First-principles data

According to r²SCAN+rVV10, the reaction Hf(NEtMe)4 → Hf(NEtMe)3* + NEtMe* (with further changes of bonds; Hf(NEtMe)4 = tetrakis(ethylmethylamido)hafnium) on hydroxylated m-ZrO2(-111) with 4.5 × 10¹⁴ bridging OH/cm² (simulation cell cross-section 1.33 nm²) (remark: not checked against measurements; other bonds change too) has an energy of the adsorbed products relative to the separated reactants, with surface annealing of -4.53 eV.

According to RPBE//rev-vdW-DF2, the reaction Ru(C2H5)Cp(CO)2* → Ru(C2H5)(CO)2* + (Cp)* on Ru(10-15) (remark: this method puts whole depositions too far uphill) has a reaction energy at infinite separation of the adsorbed species of -1.96 eV.